Simulation summary

When a parallel-plate capacitor of wurtzite-type AlN(0001) with both Rh(001) plates grounded (tFE = 8 cation layers, Rh (FCC) strained to match the FE, single domain, abrupt metal/FE interfaces) is calculated with r²SCAN+rVV10 (remark: not checked against measurements), the out-of-plane zero-field polarization of the structure in the film's middle (counted from the layered hexagonal structure) is 135.0 μC/cm², the electric displacement field in the film's middle is 134.8 μC/cm², the out-of-plane strain in the film's middle (relative to the bulk at the same in-plane lattice) is -0.1 % and the mean out-of-plane polar cation-anion offset in the bulk is 0.59 Å.

We ran r²SCAN+rVV10 on a wurtzite Al0.67Sc0.33N(0001) film sandwiched between Al-terminated RhAl(001) electrodes under short-circuit conditions (8 cation monolayers, alloy ordered with zigzag chains of the minor cation, misfit taken up by straining the CsCl-type RhAl, atomically abrupt interfaces, no domain walls) (remark: not checked against measurements; the electrode is strained by up to 5.3%) and found that its out-of-plane zero-field polarization of the structure in the film's middle (counted from the layered hexagonal structure) is 112.8 μC/cm², its electric displacement field in the film's middle is 116.0 μC/cm² and its out-of-plane strain in the film's middle (relative to the bulk at the same in-plane lattice) is 0.8 %.

When the Pt(001)/P4mm-PbTiO3(001)/Pt(001) junction in short circuit (17 cation planes thick, ending in TiO2, fcc Pt strained to fit the film, abrupt single-domain model, with Nb in place of all the outermost cations at its top interface, polarized away from the top interface) is calculated with r²SCAN+rVV10 (remark: not checked against measurements), the out-of-plane zero-field polarization of the structure in the film's middle is 94.3 μC/cm², the electric displacement field in the film's middle is 94.7 μC/cm², the out-of-plane strain in the film's middle (relative to the bulk at the same in-plane lattice) is 0.4 % and the mean out-of-plane polar cation-anion offset in the bulk is 0.41 Å.

When a ferroelectric Pca2_1 Hf0.5Zr0.5O2(001) film sandwiched between Ir(111) electrodes under short-circuit conditions (8-cation-layer film, cation-ordered, fcc Ir electrodes strained to the film's lattice, monodomain, sharp interfaces, polarization referenced to the cubic fluorite phase) is calculated with r²SCAN+rVV10 (remark: not checked against measurements; the electrode is strained by up to 6.7%), the out-of-plane zero-field polarization of the structure in the film's middle (counted from cubic fluorite) is 58.0 μC/cm², the electric displacement field in the film's middle is 58.2 μC/cm² and the out-of-plane strain in the film's middle (relative to the bulk at the same in-plane lattice) is -0.3 %.